DFT results

Crystal  Symmetry  Case  Method  Remark  Formation enthalpy [eV]
Ti5Pt5Ge3Si2  Imm2  neutral Pt-on-Si antisite, 30-atom cell, from the pure elements  optB88-vdW  doubtful: it includes the strain energy of another functional's geometry  2.30
In3Ga5Sb8  P3m1  neutral Sb vacancy (site 8 of 8), 48-atom cell, from the pure elements  r2SCAN+D4  doubtful  2.05
WMoSSe3  Pmm2  neutral Mo-on-Se antisite (site 2 of 3), 48-atom cell, from the pure elements  LDA  doubtful: it includes the strain energy of another functional's geometry  5.24
Ba2PtPdGa6  #166  neutral Pd vacancy (V(Pd)), 40-atom cell, μi = μi(pure element)  PBEsol  -  1.49